Calculations on Zr2PtSi2 (Immm) with r2SCAN yield a formation energy of -1.1 eV atom⁻¹. With HLE17, we obtain for MgLu2O4 (Cmce) a calculated minimum direct band gap of 5.457 eV.